formula, space group, system, theory, remark, valence band maximum below the vacuum level [eV]
SrPtWO6, #149, "(11-20)-oriented surface, 10.5 Å film", DFT-LDA, "doubtful: a missing or small moment may come from starting with too little spin, or none", 5.92
AlB2P2As, #119, "(100)-oriented surface, 3.4 Å film", HSE12, -, 5.66
Cs2RbAsF6, #225, "(110)-oriented surface, 6.6 Å film", optB88-vdW, -, 5.40
MgHg3ZnTe5, #160, "(11-20)-oriented surface, 9.1 Å film", MS-B86bl, -, 5.05
BeZn4S5, #119, "(100)-oriented surface, 3.7 Å film", mBEEF, -, 6.48
CaZnGe, #187, "(11-20)-oriented surface, 8.4 Å film", r2SCAN meta-GGA, -, 3.60
Li2Nb2Se3S, #156, "(11-20)-oriented surface, 6.9 Å film", HSE06 hybrid DFT, -, 4.24
Bi2Te2Se, #11, "(100)-oriented surface, 12.3 Å film", LAK, -, 5.10
BeAg2SnS4, #121, "(100)-oriented surface, 7.9 Å film", r2SCAN meta-GGA, -, 5.48
Sr2PdO4, #55, "(010)-oriented surface, 9.8 Å film", HSE06 hybrid DFT, -, 4.82
Cd2HgSSe2, #36, "(010)-oriented surface, 11.0 Å film", DFT (PBEsol), -, 5.63
CaGa2SiN4, #121, "(100)-oriented surface, 7.4 Å film", r2SCAN meta-GGA, -, 5.43